Simulation summary

amorphous InGaZnO4 surface with an OH density of 6.9 nm⁻², reaction O-H* + HfCl4 → O-HfCl3* + HCl (first ligand exchange), cell cross-section 1.16 nm² parallel to the surface by r2SCAN+rVV10 (remark: a more strongly bound state lies off this path; one patch of a glass that a learned potential made) => ZPE(TS) − ZPE(adsorbed state) -0.14 eV, change in zero-point energy on adsorption, before reaction 0.04 eV
one Li atom inserted into a silicon-rich a-SiN:H network containing 13% hydrogen, EF − E_VBM = Eg/2 by r²SCAN (remark: not checked against measurements; the glass is a bond-switching model) => ground-state charge state 1 e
amorphous HfO2 surface with an OH density of 6.7 nm⁻², MoO2Cl2 adsorbed on a full inhibitor layer of acetic acid (bound by AcOH + OH* → C2H3O2* + H2O; 6.7 per nm²), supercell area 1.19 nm², p_gas = 10 Pa by transition-state theory on rev-vdW-DF2//r2SCAN+rVV10 (remark: not checked against measurements; one patch of a glass that a learned potential made; with estimated vibrations) => base-10 logarithm of the equilibrium fractional coverage of the intact adsorbate at 400 °C, without reactions -7.3
gas-phase protolysis Ru(C2H5)Cp(CO)2 + CH3OH → Ru(CH3O)Cp(CO)2 + C2H6 by ωB97X-D3(BJ) => ΔS‡ (298 K, 1 bar, singlet path, vs. separated reactants) -168.9 J/(mol K), ΔE_ZPE (singlet TS minus separated reactants) -10.1 kJ/mol
elementary step CHCHCHCHC* + O* → CCHCHCHC* + OH* on Rh(111) by r2SCAN+rVV10//rev-vdW-DF2 (remark: the same calculation in rev-vdW-DF2 missed its lab check; the slab's lower magnetic state isn't used) => E_act vs. separately adsorbed reactants 1.44 eV
dicobalt hexacarbonyl tert-butylacetylene adsorbed on bare C54-TiSi2(001), coverage 0.64 per nm², intact by r2SCAN+rVV10 (remark: partly dissociated, with a bond stretched by over 18%; the thin slab distorts; the surface is metastable, as it has a lower form) => shortest Co(adsorbate)-Si(surface) bond length 2.35 Å, shortest C(adsorbate)-Ti(surface) bond length 2.04 Å, shortest C(adsorbate)-Si(surface) bond length 1.91 Å, shortest H(adsorbate)-Ti(surface) bond length 2.07 Å, shortest O(adsorbate)-Ti(surface) bond length 1.91 Å, largest change in cobalt-cobalt bond length on adsorption 0.744 Å
GaEt3 adsorbed on α-cristobalite SiO2(101) with 2.4 OSiMe3 and 2.4 OH per nm², molecular adsorption, coverage 0.61 nm⁻² by r2SCAN+rVV10 (remark: distant slab atoms move, so it may depend on the cell's size; one of several forms of this termination) => surface deformation energy 0.09 eV, molecular deformation energy on adsorption 0.09 eV, interaction energy of the deformed adsorbate and surface -0.85 eV, Ec^nl contribution to E_ads -0.56 eV
Ru(CO)5(ads) on H-precovered Ru(0001) with an H areal density of 7.5 × 10^14 cm⁻², 1.59 nm² of surface per periodic cell by optB88-vdW//rev-vdW-DF2 (remark: the same calculation in rev-vdW-DF2 missed its lab check on clean surfaces; a ligand is bound by another atom than usual; it may split as it lands) => adsorbate binding energy (negative = attractive) -3.70 eV
amorphous Si2N2O with one added Sb atom, average of the lowest-energy sites of the cells by r²SCAN (remark: not checked against measurements; a learned potential made the glass; the guest binds to a flaw of the glass in some cells) => ε(2+/+) − Ev 0.51 eV, ε(+/0) − Ev 1.66 eV, acceptor ionization energy (0/−) 2.09 eV
polar orthorhombic (Pca21) ZrO2 with Ce on 6.25% of the cation sites, (001) film at +1% biaxial strain, one quasi-random Zr30Ce2O64 cell, uniform polarization reversal through the tetragonal structure by r2SCAN+rVV10 => mean anion–cation relative displacement 0.536 Å, effective charge of an anion over its travel -1.92 e
uncovered (110) face of molybdenum, O atom (in Cl3MoO; bonded to Mo) of the adsorbed product of the step MoOCl4 → MoOCl3* + Cl*, adsorbed at an areal density of 0.89/nm² by PBEsol ΔSCF on r2SCAN+rVV10 geometries (remark: not checked against measurements; the product may have lower forms) => O 1s BE shift (after adding the work function of the surface without adsorbates, reference: O attached to Mo in MoOCl4 vapor) -4.64 eV
Cu2SnTe3 in Imm2, orthorhombic, relaxed using the r2SCAN functional, a the shortest axis and b the longest by LAK (remark: without dispersion, so weakly bound layers or chains may lie too far apart; its Fermi surface is small, so slight doping could change this greatly; it has a gap, or nearly one, in some functional, so may be no metal) => ballistic-limit conductance per cross-sectional area, current crossing the (001) plane 0.0159 ×10¹⁵ S/m², ballistic-limit conductance per cross-sectional area, current crossing the (100) plane 0.0201 ×10¹⁵ S/m², ballistic-limit conductance per cross-sectional area, current crossing the (010) plane 0.0114 ×10¹⁵ S/m², ballistic-limit conductance per cross-sectional area, current crossing the (110) plane 0.0195 ×10¹⁵ S/m², ballistic-limit conductance per cross-sectional area, current crossing the (101) plane 0.0196 ×10¹⁵ S/m², ballistic-limit conductance per cross-sectional area, current crossing the (011) plane 0.0157 ×10¹⁵ S/m²
HfF4(100) with one added HfF4 unit, reaction Hf* + 4 F* + 4 Sn(acac)2(g) → Hf(acac)4(g) + 4 SnF(acac)(g) at the added Hf atom (originally bonded to 6 F), 1.52 nm² cell by RPBE//r2SCAN+rVV10 (remark: r2SCAN+rVV10 missed its lab check on which materials etch) => energy change of the overall reaction per etched atom -0.50 eV
peroxide defect (q = +2) formed by hole self-trapping in amorphous In-Zn oxide with In:Zn = 1:3, averaged over sites at the VBM, EF = EC, relative to the pristine film by HISS (remark: a learned potential made the glass; not checked against measurements, and a related check on crystals missed) => formation energy at charge +2 3.43 eV
loss of the acac ligand from Al(acac)Cl2* yielding AlCl2* + acac* on the Al/Rh termination of RhAl(110), acac: acetylacetonate by rev-vdW-DF2 (remark: DFT didn't follow the whole path) => aluminum-oxygen distance in the activated complex (bond being broken) 2.97 Å, imaginary frequency of the transition state (magnitude, rigid slab) 87 1/cm, net atomic Bader charges summed over the adsorbate in the transition state -0.42 e, ZPE correction to the forward barrier -0.06 eV
alpha-germanium, In_{Ge} defect, defects of charge -1 at 1 × 10²⁰ cm⁻³, no scattering by free electrons or holes by r2SCAN + T-matrix and Boltzmann transport (remark: this method missed its lab check on dopants that give free carriers) => phonon thermal conductivity at room temperature with the defect's mass mismatch but unchanged force constants 54.1 W m⁻¹ K⁻¹, κ_lat at room temperature with the defect modeled as a pure force-constant perturbation 48.8 W m⁻¹ K⁻¹
LaRhGe3 in I4mm, tetragonal, relaxed using the r2SCAN functional by r2SCAN + SOC + Boltzmann transport with a constant relaxation time (remark: the same calculation in r2SCAN missed its lab check on Hall coefficients for a constant mean free path) => low-field ordinary Hall constant at 295 K for a field applied along the a direction (positive if hole-like) 2.40 ×10⁻¹⁰ m³/C, ordinary Hall coefficient R0 in the low-field limit (T = 295 K, H ∥ c, negative for electrons) 4.64 ×10⁻¹⁰ m³/C, orientationally averaged weak-field ordinary Hall coefficient at 295 K 3.15 ×10⁻¹⁰ m³/C
corundum (alumina), H_{i}–O_{i} center, charge +1, atom: O with 1 O at 1.46 Å and 2 Al at 1.86 to 1.99 Å, part of the defect by r²SCAN => O Bader charge q (ground state) -0.88 e, change in O Bader charge relative to the perfect crystal 0.79 e
Zn-V co-doped wurtzite AlN with 4.17% Zn and 2.08% V on the cation sites, zero pressure, one Al45Zn2VN48 SQS by r2SCAN+rVV10 (remark: this method missed its lab check) => ε∞,⊥ 4.45, high-frequency dielectric constant parallel to the c axis 4.71
monoclinic β polymorph of Ga2O3 (C2/m) with O-site F doping (site fraction 2.78%, dopant density 1.6×10²¹/cm³), neutral impurity under periodic boundary conditions, site surrounded by 3 Ga (1 being tetrahedral), site-symmetry group m (Cs), cell held at the undoped r2SCAN lattice, without spin-orbit coupling by TASK on r2SCAN geometries (remark: not checked against measurements; another form is close in energy, and other methods may prefer it) => Fermi level position above the CBM (pristine host, same electron density, compensating jellium) 1.288 eV
the reaction Ir(MeCp)(chd)* + O* → Ir(cyclo[C(CH2)CHCHCHCH])(chd)* + OH* on Ir(111), chd: 1,3-cyclohexadiene by harmonic transition-state theory on r2SCAN+rVV10//rev-vdW-DF2 (remark: the same calculation in rev-vdW-DF2 missed its lab check on barriers) => common logarithm of the rate constant of the forward reaction in s⁻¹ per site, at 200 °C and unit coverages 2.2, common logarithm of the rate constant of the forward reaction in s⁻¹ per site, at 300 °C and unit coverages 4.1, common logarithm of the rate constant of the forward reaction in s⁻¹ per site, at 400 °C and unit coverages 5.4, log10 of the backward rate constant in site⁻¹ s⁻¹ at 300 °C and unit coverages -19.1
elementary step Al(C2H5)3* + CuCl* → Al(C2H5)3Cl* + Cu* on Al-terminated θ-CuAl2(001) by rev-vdW-DF2 (remark: this method puts whole depositions too far uphill; the surface itself rearranges) => ΔEr (each adsorbed species calculated separately) 0.08 eV
the aqueous reaction CH3C(O)OOH + SiH2(OH)(SbH2) → CH3COOH + SiH2(OH)(OSbH2), undissociated molecules at 1 mol/L in pure water, no explicit solvent by ωB97M-V/SMD//B3LYP-D4 (remark: checked against only a few measurements) => free energy of reaction ΔGr (T = 25 °C) -427.7 kJ/mol, electronic energy difference ΔEel (products minus reactants) -433.7 kJ/mol
4H-silicon carbide, Ba_{C} defect, 2b site, CN = 4 (Si), d_avg = 1.88 Å by DD-RSH-CAM => closest barium–silicon distance, charge state +2 2.74 Å, Ba off-site displacement, q = +2 0.03 Å, closest barium–silicon distance, charge state +1 2.75 Å, Ba off-site displacement, q = +1 0.01 Å, closest barium–silicon distance, charge state 0 2.76 Å, Ba off-site displacement, q = 0 0.06 Å